DFT results

With r2SCAN meta-GGA, we obtain for an O atom (bonded to 1 In, 1 Ga and 1 Zn; 3.90 Å from the defect) at interstitial H (charge +1; as a hydroxyl; nearest metals In at 2.8 Å, Zn at 2.9 Å, In at 3.0 Å, Zn at 3.0 Å and In at 3.1 Å) in underdense amorphous InGaZnO<sub>4</sub> of density 5.24 g/cm³ (remark: not checked against measurements; a learned potential made the glass; includes a lasting rearrangement of the glass; without the cell's charged background, about 0.2 eV higher per unit of positive charge; with the core hole its sign may differ) an initial-state oxygen 1s core-electron binding energy minus its mean value in the film without defects of 0.38 eV and a ΔE<sub>B</sub>(O 1s, initial state) with respect to the same site in the defect-free cell of 0.38 eV.